- CuSi₂₃O₄₈ [P1]: r2SCAN0 heat of formation -2.9 eV/atom
- GaSn2Bi [I-42d]: r2SCAN+rVV10 bulk modulus 44 GPa
- MgZn4Te5 [I-4m2], (101) surface: r2SCAN+rVV10 surface energy γ 0.5 J m-2
- V₂GeN [P6₃/mmc]: GGA-PBEsol calculated density 6.89 g cm⁻³, decomposition energy (negative if stable) 17 meV/atom, density of states at the Fermi level 0.94 per eV per atom
- ZnTi₆N₄ (zinc titanium nitride) [R-3m]: r²SCAN shear modulus G 115 GPa, Young's modulus (Y) 287 GPa
- Y-Mn-Ir compound YMnIr [Imma]: r2SCAN+rVV10 shear modulus G 60 GPa, Young's modulus (Y) 156 GPa
- Mn-Fe-Al compound MnFeAl₄ [P4/mmm], (0 0 1) surface: r²SCAN surface energy γ 1.5 J m-2
- BeSiP₂ (1 1 0) [I-42d]: r²SCAN surface energy γ 1.2 J m-2
- Nb₄N₅ (niobium nitride) [I4/m]: r²SCAN calculated density 7.24 g cm⁻³, decomposition energy (negative if stable) 25 meV/atom, cohesion energy 6.74 eV/atom, density of states at the Fermi level 0.20 per eV per atom
- K2AgVSe4 [Fddd]: DD-RSH-CAM with spin-orbit coupling computed DD-RSH-CAM minimum direct gap minus fundamental gap 0.30 eV
- DyAlO3 [Pnma]: r2SCAN, with faces that a learned potential relaxed and DFT didn't E_form of a 5 nm particle from MLFF-relaxed slabs not re-relaxed in DFT -3.529 eV/atom
- C6ON4 [P21/c]: r²SCAN ε_elec from r2SCAN 2.53
- Ba₇Ru₁₆VO₄₈ (barium ruthenium vanadium oxide) [P31m]: r²SCAN cell volume per atom 15 Å³/atom
- Bi8CdGe7Se20 [P3m1]: r2SCAN+rVV10 heat of formation -0.3 eV/atom
- Gd₂Mo₄O₁₅ (gadolinium molybdenum oxide) [P2₁/c]: r2SCAN+U computed min. direct gap 3.87 eV
- tetradymite-type Sb2Te2Se [R-3m]: rev-vdW-DF2 heat of formation -0.2 eV/atom
- β-tin Ge, without spin polarization: r²SCAN calculated density 6.46 g cm⁻³, cohesion energy 3.51 eV/atom, density of states at the Fermi level 0.356 per eV per atom [experiment: Ge (Fd-3m): cohesive energy 3.85 eV per atom (experimental); Ge (diamond cubic, Fd-3m): density 5.36 g/cm³]
- PbS₂ (lead sulfide) [I4/mcm]: r2SCAN+rVV10 shear modulus G 26 GPa, Young's modulus (Y) 69 GPa
- Sc2CuGa8 [P4/mmm], (112) surface: r²SCAN surface energy γ 0.9 J m-2
- pyrochlore Ce₂Nd₂O₇ (1 1 0): r²SCAN surface energy γ 0.9 J m-2
- BeSnAsP (0 2 1) [Cc]: r²SCAN surface energy γ 0.9 J m-2
- In₂SeS [P3m1], neutral vacancy on the Se sublattice (V_Se): r2SCAN+rVV10 with the RPA's correction formation energy of a neutral Se vacancy including the random phase approximation correction 2.59 eV
- CsHg₅Cl₁₁ (cesium mercury chloride) [C2/m], (0 1 0) surface: the study of adsorption in HSE06 (starting from r2SCAN+rVV10's structures) energy of adsorption of CO from the Heyd–Scuseria–Ernzerhof (HSE06) functional -0.02 eV
- AlSn₁₅O₃₂ (aluminum tin oxide) [Fmmm]: GGA-PBEsol calculated density 6.68 g cm⁻³, decomposition energy (negative if stable) 30 meV/atom, density of states at the Fermi level 0.17 per eV per atom
- NiAuIn2 [P-3m1]: r2SCAN+rVV10 heat of formation -0.2 eV/atom
- chalcopyrite AgAlSe₂ [I-42d]: r²SCAN (remark: no self-trapped carrier was found) EST (hole) 0.00 eV
- AgRhTe₄ (silver rhodium telluride) [P2/m], (1 1 1) surface: r2SCAN+rVV10 surface energy γ 0.6 J m-2
- EuGeBr [P-3m1]: r2SCAN+rVV10 heat of formation -1.4 eV/atom
- Co4RuAl [C2/m], (11-2) surface: r²SCAN surface energy γ 2.3 J m-2
- Nb3Mo3Al2 [R32]: r²SCAN calculated density 7.94 g cm⁻³, decomposition energy (negative if stable) 30 meV/atom, cohesion energy 5.66 eV/atom, density of states at the Fermi level 0.94 per eV per atom
- β-Sr₂SiO₄ (1 0 -1): r²SCAN ΔE_ads of undissociated CH₄ at the r²SCAN level -0.24 eV
- GdB2O4(OH) [P21/c]: r²SCAN bulk modulus 29 GPa